First-principles data

Within DFT-PBEsol, α-Al₂O₃ (R3̄c) is found to have an on-site spring constant k_min of aluminum in the most compliant direction of 19.0 eV/Å², a middle eigenvalue of the on-site force-constant matrix of Al of 21.7 eV/Å² and an on-site spring constant k_max of aluminum in the direction of greatest stiffness of 21.7 eV/Å².

Within DFT-HSE06, zincblende AlP is found to have an on-site IFC of Al (isotropic) of 11.4 eV/Å².

Within DFT-HSE06, a substitutional aluminum impurity at the carbon site in 4H-SiC (polytype 4H, C h-site, defect charge +1, spin 2S = 2) (remark: its small supercell probably lowers the symmetry; from a small supercell, whose images affect the defect strongly) is found to have an on-site spring constant k_min of aluminum in the most compliant direction of 14.6 eV/Å², a middle eigenvalue of the on-site force-constant matrix of Al of 14.8 eV/Å² and an on-site spring constant k_max of aluminum in the direction of greatest stiffness of 23.8 eV/Å².

Within DFT-PBEsol, a substitutional aluminum impurity at the tin site in rutile SnO₂ (in the q = -1 charge state) is found to have an on-site spring constant k_min of aluminum in the most compliant direction of 10.1 eV/Å², a middle eigenvalue of the on-site force-constant matrix of Al of 11.9 eV/Å² and an on-site spring constant k_max of aluminum in the direction of greatest stiffness of 17.3 eV/Å².